Computed values

transition-state theory on r2SCAN+rVV10 (no better than guessing on published processes) predicts that the initial uptake of bis(cyclopentadienyl)ruthenium with no inhibitor on clean Ru(0001) vs. amorphous TiO2 with 4.1 OH/nm² (precursor pressure at the surface 10 Pa) (remark: this method missed its lab check on sticking probabilities; first steps on ideal surfaces, not a film's selectivity; one patch of a glass that a learned potential made; this approach missed its lab check on selectivity; uptake on Ru(0001) may be too high) has a log10 of the uptake rate on Ru(0001) over that on TiO2 (150 °C) of 12.3, a log10 of the uptake rate on Ru(0001) over that on TiO2 (250 °C) of 10.9 and a log10 of the uptake rate on Ru(0001) over that on TiO2 (350 °C) of 9.9.
DLPNO-CCSD(T)/CBS//B3LYP-D4 plus ωB97M-V/SMD solvation predicts that the oxidation of the Si-Si linkage in SiH2(SiH3)-SiH3 (a molecular model of silicon) in aqueous media with HOCl as the oxidant (extra explicit H2O: 3, etchant: 1 mol/L, mechanism: one-step oxidation) (remark: this method missed its lab check; the change with temperature is unreliable) has a log10 of the Eyring rate per bond in s⁻¹ (80 °C, 1 mol/L of etchant) of -6.2.
r2SCAN gives an In atom (bonded to 5 O; 2.45 Å from the defect) at an O vacancy holding two H (charge +2; as one H on metal and a hydroxyl; the missing O was bonded to 1 In, 1 Ga and 1 Zn; nearest metals Zn at 1.9 Å, In at 2.1 Å, Ga at 2.7 Å, Zn at 3.4 Å and Zn at 3.4 Å) in amorphous InGaZnO4 of low density (5.53 g/cm³) (remark: such values missed their lab check, which had only other elements; a learned potential made the glass) a quadrupole coupling C_Q of ¹¹⁵In of 184 MHz and a field-gradient asymmetry η of 0.75.
RPBE//r2SCAN+rVV10 predicts that an inhibitor layer of (dimethylamino)trimethylsilane (bound by SiMe3(NMe2) → SiC5H14N* + ½ H2) on Co(0001) (clean surface) (supercell area of 1.47 nm²) (remark: r2SCAN+rVV10 missed its lab check on layers' densities and losses) has a saturation coverage (until sites run out or further molecules gain over 0.5 eV less than the first) of 1.4 molecules per nm².
rev-vdW-DF2 + harmonic transition-state theory predicts that oxygen in-diffusion at Pd(111) (from the most stable adsorbed state of O to its most stable absorbed state at depth ≤ 2.15 Å, at 1.7 atoms/nm²) has a log10 of the rate constant in s⁻¹ (200 °C) of -11.3, a log10 of the rate constant in s⁻¹ (300 °C) of -7.1 and a log10 of the rate constant in s⁻¹ (400 °C) of -4.1.
r2SCAN predicts that an O atom (bonded to 2 In and 2 Zn at 1.98 to 2.13 Å) in amorphous InGaZnO_x (In/Ga/Zn molar ratio 4/2/3) (defect-free, melt-quenched sample 4) (remark: such values missed their lab check; a learned potential made the glass) has a quadrupole coupling C_Q of ¹⁷O of 3.12 MHz and a field-gradient asymmetry η of 0.73.
PBEsol gives a 2-atom Ag cluster on bare Ge(100), with buckled dimers (p(2×2)) (lowest form found, unreacted with the surface) (remark: the same calculation in r2SCAN+rVV10 missed its lab check) an energy per atom relative to the bulk metal of 0.61 eV and a binding energy per atom against free atoms (positive if bound) of 2.48 eV.
r2SCAN+rVV10 predicts that polar orthorhombic (space group No. 29) ZrO2 with Si on 6.25% of cation sites and uncompensated V_O on 1.56% of the O sublattice (fully relaxed, one Zr30Si2O63 SQS, uniform shift-across (SA) switching path through Pbcm, O passing through the cation planes) has a volume per cation site (at the transition state) of 32.92 Å³ and a calculated band gap (at the transition state) of 1.3 eV.
r2SCAN gives O on N's site next to a vacancy of Al in wurtzite AlN (P63mc) (charge -2) (remark: such values missed their lab check) an initial-state N 1s binding-energy shift from the perfect crystal (mean over 2 atoms 2.7 Å from the defect's centre) of -2.53 eV, an initial-state N 1s binding-energy shift from the perfect crystal (one atom 2.8 Å from the defect's centre) of -2.24 eV, an initial-state N 1s binding-energy shift from the perfect crystal (one atom 3.2 Å from the defect's centre) of -0.63 eV, an initial-state N 1s binding-energy shift from the perfect crystal (mean over 2 atoms 3.5 Å from the defect's centre) of -0.61 eV and an initial-state N 1s binding-energy shift from the perfect crystal (mean over 2 atoms 3.8 Å from the defect's centre) of -0.65 eV.
RPBE//rev-vdW-DF2 predicts that CH3CH(CH3)NCCH2 adsorbate on NiSi2(111), Si-terminated (remark: the same calculation in rev-vdW-DF2 missed its lab check on binding energies) has a harmonic free energy of adsorption at 10 Pa (200 °C) of 0.59 eV, a harmonic free energy of adsorption at 10 Pa (300 °C) of 0.90 eV and a harmonic free energy of adsorption at 10 Pa (400 °C) of 1.21 eV.
LAK on r2SCAN geometries predicts that an O atom (bonded to 3 In; to 4 In without the defect; 3.90 Å from the defect) at an O vacancy holding one H (charge -1; as H on metal; the missing O was bonded to 2 In and 1 Ga; nearest metals Ga at 2.0 Å, In at 2.7 Å, In at 3.0 Å, In at 3.1 Å and In at 3.4 Å) in amorphous InGaZnO_x (In/Ga/Zn molar ratio 10/1/1) (remark: such values missed their lab check; a learned potential made the glass; it may ionize in a larger cell; metals trap two of the electrons, and in HSE06 such forms are almost never as stable as charge +1; includes a lasting rearrangement of the glass) has a quadrupole coupling C_Q of ¹⁷O of 5.82 MHz.
r2SCAN-D4/SMD//B3LYP-D4 gives the aqueous oxidation of the Si-Si bond of SiH3-SiH3 (a cluster model of silicon) by H2O2 with H3O⁺ (microsolvated by 3 additional waters, 1 M etchant with its components preassociated, oxidation in a single step) (remark: this method missed its lab check) a Gibbs energy barrier at 25 °C (largest rise from the reactants or any minimum reached first) of 82.5 kJ/mol and a log10 of the Eyring rate per bond in s⁻¹ (25 °C, 1 mol/L of preassociated etchant) of -1.7.
rev-vdW-DF2 predicts that the CH3CCH2N(CH3)CH3* fragmentation step giving N(CH3)2* + CH3CCH2* on a NiSi(111) slab with an Ni/Si mixed termination has a C-N distance in the transition state (breaking bond) of 2.07 Å, a magnitude of the transition state's imaginary frequency (rigid slab) of 314 cm-1, a net Bader charge on the adsorbate in the transition state of -1.20 e and a zero-point correction to the forward barrier of -0.12 eV.
HSE06 ΔSCF on r2SCAN+rVV10 geometries gives a C atom (bonded to 3 H and Si; C-Si 1.84 Å) of intact adsorbed SiMe3(OEt) on dehydrated a-SiO2 (strained, exposed Si sites, 1.4 free OH nm⁻²) (surface coverage 0.69 nm⁻²) (remark: not checked against measurements; one small patch, and a learned potential made the glass; the surface is metastable, as it has a lower form) a core-level C 1s binding-energy shift (relative to C bonded to 3 H and Si in gaseous SiMe3(OEt)) of 0.20 eV.
ωB97M-V/SMD//B3LYP-D4 gives the 1st intermediate of Si-Ge cleavage by aq. HF2⁻ (SiH(OH)2-GeH3, cluster model for SiGe) (3 further explicit waters, etchant at 1 mol/L, associative path; at this point: adduct) a Si-Ge Wiberg bond order (bond to the leaving group) of 0.89, an intrinsic atomic orbital charge on the central Si of 1.30 e, an intrinsic atomic orbital charge on the leaving Ge of 0.12 e and a Si-F Wiberg bond order (new bond) of 0.41.
r2SCAN gives substitutional C on the Si site at the Lomer dislocation core in Si (#227) (Burgers vector 1/2⟨110⟩, line along ⟨110⟩, glide plane (001), core structure: 5/7 ring, one defect per 15.4 Å of line) (remark: the crystal between the cell's cores is strongly sheared) a distance from C to its nearest atom (in the bulk, charge 0) of 2.01 Å, a Löwdin charge of C (in the bulk, charge 0) of -0.77 e and a relaxation volume (in the bulk, charge 0) of -25.1 Å³.
ωB97M-V//ωB97X-D3(BJ) predicts that the gas-phase dissociation GeMe(vinyl)⁺ → GeMe⁺ + C2H3 (remark: not checked against measurements) has a dissociation energy at 0 K of 2.24 eV.
r2SCAN+rVV10 predicts that wurtzite-type AlN with strontium substituted on 8.33% and tin on 8.33% of the cation sites (zero pressure, one Al40Sr4Sn4N48 SQS) has a mean Bader charge of Al of 2.49 e, a mean Bader charge of Sr of 1.41 e, a mean Bader charge of Sn of 2.04 e and a mean Bader charge of N of -2.36 e.
ωB97M-V//PBE0-D3(BJ) gives the gas-phase reaction BBr3(OMe2) → BBr3 + Me2O (remark: this method missed its lab check) a bond dissociation enthalpy at 298 K of 60.0 kJ/mol, a Gibbs energy of reaction at 298 K and 1 bar of 11 kJ/mol, a Gibbs energy of reaction at 500 K and 1 bar of -23 kJ/mol and a Gibbs energy of reaction at 700 K and 1 bar of -55 kJ/mol.
r2SCAN + Boltzmann transport predicts that W(110) (A2, bcc) with a thin melt-quenched TaN cap (layer atom density 44 per nm², sample mean (N = 2), simulation cell area 114 Å²) (remark: this method missed its lab check; a learned potential made the layer) has a diffuseness 1 - p of electron scattering (share of drift momentum lost, 0 if specular) of 0.654, an added resistivity times thickness per surface of a thick film (averaged over current directions) of 9.51 μΩ cm nm, an added resistivity times thickness per surface of a thick film (current along [001]) of 12.12 μΩ cm nm and an added resistivity times thickness per surface of a thick film (current along [1-10]) of 6.90 μΩ cm nm.
harmonic transition-state theory on RPBE//rev-vdW-DF2 predicts that the reaction Ni(tmeda)Cl2* → NiCl2* + tmeda* on Al/Ni-terminated NiAl(110) (tmeda: tetramethylethylenediamine) (remark: may be bound too weakly, as this method favours another spin; the path may rise further; only an estimate, as no saddle converged) has a log10 of the forward rate constant in s⁻¹ (200 °C) of 7.6, a log10 of the forward rate constant in s⁻¹ (300 °C) of 8.6, a log10 of the forward rate constant in s⁻¹ (400 °C) of 9.3, a log10 of the backward rate constant in s⁻¹ (300 °C, per site at unit coverages) of 4.2 and a log10 of the reaction probability per collision from the gas (300 °C) of -7.8.
ωB97M-V//ωB97X-D3(BJ) gives the gas-phase dissociation Ti(MeCp)F3⁺ → TiF3 + MeCp⁺ (remark: not checked against measurements; a ground state's spin is unsure) a dissociation energy at 0 K of 1.99 eV.
RPBE//rev-vdW-DF2 predicts that the reaction Mo(OH)* → Mo* + OH* on Si-terminated tetragonal MoSi2(112) (remark: the saddle is mainly another motion than the bond's breaking) has an activation barrier from the adsorbed reactant of 1.48 eV.
r2SCAN-D4//ωB97X-D3(BJ) gives gaseous HfCp(OMe)3 (name: (cyclopentadienyl)trimethoxohafnium) (remark: not checked against measurements) a vertical ionization energy of 8.13 eV and an adiabatic ionization energy of 7.77 eV.
ωB97X-D3(BJ) gives gaseous B(OH2)⁺ (singlet, cation of: aquaboron) a Hirshfeld charge on the B atom of 0.40 e and a Hirshfeld charge on the aqua ligand of 0.60 e.
optB86b-vdW on r2SCAN geometries predicts that vacancy-assisted copper migration in TiTaN2 (#141) (atomically ordered alloy, impurity substituting for nitrogen and paired with a vacant nitrogen site) (remark: the same calculation in r2SCAN missed its lab check; diffusion in real samples may be far faster) has an activation energy of diffusion with equilibrium vacancies (against N2) of 4.54 eV.
DLPNO-CCSD(T)/CBS//B3LYP-D4 plus ωB97M-V/SMD solvation predicts that silicon–carbon bond scission by the HF2⁻ ion in water for SiC or SiCO modeled as the cluster Si(OH)3-CH2SiH3 (1 M etchant, 3 more waters treated explicitly, associative channel) (remark: this method missed its lab check) has a Gibbs energy of the reactant complex relative to the separated reactants (25 °C) of 26.9 kJ/mol, a Gibbs energy of the first transition state relative to the separated reactants (Si-F forms, 25 °C) of 62.5 kJ/mol, a Gibbs energy of the intermediate relative to the separated reactants (adduct, 25 °C) of 36.8 kJ/mol, a Gibbs energy of the second transition state relative to the separated reactants (Si-C breaks and 3 H transfers, 25 °C) of 144.6 kJ/mol and a Gibbs energy of the product complex relative to the separated reactants (25 °C) of -85.1 kJ/mol.
r2SCAN predicts that an added hydrogen atom in amorphous Ta50N32O18 (single cell, lowest-energy site, Ta neighbors at 1.93, 2.01 and 2.07 Å, no ZPE) (remark: not checked against measurements; a learned potential made the glass) has a solution energy at the most stable site (per atom, from H2 gas) of -0.68 eV.
HISS predicts that a Ga dangling bond (backed by two As and one O) with Si in place of the Ga near the interface of Al2O3 on cation-terminated In0.5Ga0.5As(001) (depth 0.4 Å in In0.5Ga0.5As from interface 1, upper cation-terminated In0.5Ga0.5As(001)/Al2O3 interface) (remark: one site in one model; one charge is only metastable; the same calculation in HSE06 missed its lab check) has a transition level above valence band of In0.5Ga0.5As (0/-1) of 2.66 eV.
r2SCAN gives Cu at the Σ7 (21-30)[0001] symmetric tilt grain boundary in hcp Ru (one solute atom per 0.61 nm²) (remark: only its sign was checked against measurements; the host has moments that may be an artifact) a Rice-Wang change in the work of separation per solute atom (negative if embrittling) (solute at its most stable site on either fracture surface) of -0.74 eV and a change in the work of separation per area (solute at its most stable site on either fracture surface) of -0.19 J/m².
PBE0-D3(BJ) on r2SCAN+rVV10 geometries predicts that one Ar atom in borosilicate glass with four B to 15 Si (modelled as Si30B8O72) (at one cell's lowest site, centred 3.39 Å from the nearest atom of the undisturbed glass, closest contact Ar to O 3.41 Å) (remark: not checked against measurements; the glass is a bond-switching model) has a solution energy (from the free gas, negative if bound) of -0.25 eV.
HSE06 gives Cr on Si's site in 3C-SiC (F-43m) (in its lowest form at each charge) (remark: not checked against measurements) an isotropic principal value of the elastic dipole (positive if it expands the crystal) (charge 0) of 4.1 eV.